Calculated properties

Fm-3m BaO(100) on I4/mcm SrS2(112), fit 3
functional: r2SCAN+rVV10
separation work: 0.625 J/m^2
closest atomic contact across the interface: 2.45 Å
interfacial dipole energy: -1.61 eV

P6/mmm NdGa₂(101̄2)/Pm3̄m SrZrO₃(100) stack
functional: r2SCAN+rVV10
remark: this method failed a lab check: work of separation
separation work: 2.00 J/m^2

Na₄TeO₅ (P1̄)
functional: DFT (r2SCAN)
formation enthalpy: -1.73 eV/atom

I4₁/amd TiO₂(112)/I4̄2d CaGeN₂(001) junction
functional: r2SCAN+rVV10 with HSE06 band edges
valence-band offset (TiO₂ minus CaGeN₂): -2.30 eV
conduction-band offset (TiO₂ minus CaGeN₂): -2.72 eV